Compound	Case	Method	Remark	Result
Si vacancy containing 3 extra H near the interface of an amorphous SiO2 film on amorphous InGaZnO4	in the amorphous SiO2, 1.8 Å away from interface 1	r²SCAN	one site in one model; this method missed its lab check	O–H interatomic distance, q = +1 1.003 Å; harmonic O-H bond-stretching frequency, q = +1 2899 cm^-1; anharmonic oxygen-hydrogen stretching wavenumber, charge +1 2420 cm^-1; harmonic O–deuterium stretch wavenumber, q = +1 2111 cm^-1; anharmonic O-D stretching frequency, charge state +1 1864 cm^-1
Sn on Zn's site with added H near the interface of amorphous Al2O3 on ZnO(11-20)	d_int = 2.3 Å (in ZnO, from interface #1)	r²SCAN	one site in one model; this method missed its lab check	O–H interatomic distance, q = +3 0.984 Å; harmonic O-H bond-stretching frequency, q = +3 3380 cm^-1; anharmonic oxygen-hydrogen stretching wavenumber, charge +3 3101 cm^-1; harmonic O–deuterium stretch wavenumber, q = +3 2461 cm^-1; anharmonic O-D stretching frequency, charge state +3 2314 cm^-1
O dangling bond (backed by one Si) with added OH near the interface of SiO2 on Si(001) (model 2)	in the amorphous SiO2, 3.8 Å away from interface 2	r²SCAN	one site in one model; this method missed its lab check	O–H interatomic distance, q = 0 0.975 Å; harmonic O-H bond-stretching frequency, q = 0 3557 cm^-1; anharmonic oxygen-hydrogen stretching wavenumber, charge 0 3334 cm^-1; harmonic O–deuterium stretch wavenumber, q = 0 2590 cm^-1; anharmonic O-D stretching frequency, charge state 0 2471 cm^-1
near-interface O vacancy complexed with 2 H atoms at a-SiO2/β-Ga2O3(-201)	at a depth of 1.0 Å inside the β-Ga2O3, measured from interface 1	r²SCAN	one site in one model; the passivant doesn't stay bonded at the defect; this method missed its lab check	O–H interatomic distance, q = +4 0.969 Å; harmonic O-H bond-stretching frequency, q = +4 3710 cm^-1; anharmonic oxygen-hydrogen stretching wavenumber, charge +4 3536 cm^-1; harmonic O–deuterium stretch wavenumber, q = +4 2701 cm^-1; anharmonic O-D stretching frequency, charge state +4 2608 cm^-1